Computed values

crystal & case & functional & remark & net growth per cycle (GPC) of Ru at 100 °C [atoms/nm²] & net growth per cycle (GPC) of Ru at 200 °C [atoms/nm²] & net growth per cycle (GPC) of Ru at 300 °C [atoms/nm²] \\
\hline
Ru(dmpd)2/purge/O3/purge cycle for thermal ALD of Ru on Ru(0001) & doses: 10 Pa for 2 s then 100 Pa for 10 s, with 5 s purges, dmpd: 2,4-dimethylpentadienyl & a mean-field microkinetic model on RPBE//rev-vdW-DF2 (worse than guessing on published processes) & this model missed its lab check; the model has no sink for the precursor's carbon, so any that stays limits growth; no growth of Ru, with solid RuO2 favoured; that may be false, as this functional puts deposition too far uphill & 0.00 & 0.00 & 0.00 \\